Computed values

Mo(110) slab with a p(2×1) array of O adatoms in threefold-coordinated hollows (½ monolayer), surface Mo atom (bonded to O and 10 Mo, and to N of the adsorbate; 1.0 Å below the adsorbate-free surface's top heavy atom) beside intact adsorbed HNMe2, adsorbed at a surface density of 0.89 × 10¹⁴ per cm² | PBEsol ΔSCF on r2SCAN+rVV10 geometries (remark: its lab check passed, but had no case like this) | core-level Mo 3d5/2 binding energy (from the Fermi level, calibrated to one measured line) 228.12 eV | core-level Mo 3d5/2 binding-energy shift (relative to the substrate's own line) 0.23 eV